gas-phase ion-pair formation e⁻ + HfCp2(OH) → HfCp2⁺ + OH⁻ + e⁻
functional: ωB97M-V//ωB97X-D3(BJ)
remark: not checked against measurements
0 K thermochemical threshold energy: 9.09 eV

gas-phase electron-impact dissociative ionization ZrF₄ + e⁻ → F⁺ + ZrF₃ + 2e⁻
functional: B2GP-PLYP-D3(BJ)//ωB97X-D3(BJ)
remark: not checked against measurements
0 K thermochemical threshold energy: 24.08 eV

gas-phase dissociative electron attachment e⁻ + BF3(OMe2) → BF2(OMe2)⁻ (as loosely held pieces) + F
functional: PBE0-D3(BJ)//ωB97X-D3(BJ)
remark: not checked against measurements
0 K thermochemical threshold energy: 6.45 eV

gas-phase dissociative electron attachment e⁻ + AlH2(SiMe3) → AlH(SiMe3)⁻ + H
functional: CCSD(T)//ωB97X-D3(BJ)
remark: not checked against measurements
0 K thermochemical threshold energy: 2.18 eV

the gas-phase dissociative electron attachment e⁻ + MoO2Cl(OiPr) → MoO2Cl⁻ + OiPr
functional: B2GP-PLYP-D3(BJ)//ωB97X-D3(BJ)
remark: not checked against measurements; a ground state's spin is unsure
0 K thermochemical threshold energy: 2.25 eV

the gas-phase dissociative electron attachment e⁻ + B(iPr)Cl2 → BCl2⁻ + iPr
functional: r2SCAN-D4//ωB97X-D3(BJ)
remark: not checked against measurements
0 K thermochemical threshold energy: 2.71 eV

the gas-phase dissociative electron attachment e⁻ + CH2CHO → HCO⁻ + CH2, parent molecule: vinoxy radical
functional: B2GP-PLYP-D3(BJ)//ωB97X-D3(BJ)
remark: not checked against measurements
0 K thermochemical threshold energy: 3.93 eV

gas-phase electron-impact dissociative ionization e + AlCl₃(NH₃) → AlCl₂(NH₃)⁺ + Cl + 2e
functional: r2SCAN-D4//ωB97X-D3(BJ)
remark: not checked against measurements
0 K thermochemical threshold energy: 11.48 eV